Simulation summary

formula; space group; system; functional; Bader charge of Pd (in the lowest state) [e]; magnetic moment of Pd (in the lowest state) [μB]; relaxation volume (in the lowest state) [Å³]; shortest Pd-Ta distance (in the lowest state) [Å]; shortest Pd-C distance (in the lowest state) [Å]
tantalum carbide; Fm-3m, cubic; palladium diffusion by exchange with a vacancy, substitutional on the C site, paired with V_C; r²SCAN; -1.16; 0; 12.1; 2.47; 3.16